Simulation summary

crystal & case & method & remark & result \\
\hline
clean Ir(111) & (cyclopentadienyl)tris(dimethylamido)hafnium adsorbed, 1.02 nm² surface unit cell & r2SCAN+rVV10 & crowded by its periodic images; the adsorbed molecule has a nearly broken bond & E$_{ads}$ of the molecule (negative = bound) -3.95 eV \\
bare Cu(111) & reaction Ru(acac)2(CO)2 → C12H13O6Ru* + H* (by C-H scission; Ru(acac)2(CO)2 = bis(acetylacetonato)dicarbonylruthenium), 1.48 nm² cell, gas at 10 Pa & transition-state theory on rev-vdW-DF2//r2SCAN+rVV10 & this method missed its lab check on sticking probabilities; the adsorbed molecule has a nearly broken bond; with estimated vibrations & log10 of the forward rate constant from the adsorbed state (s⁻¹) at 250 °C -2.2 \\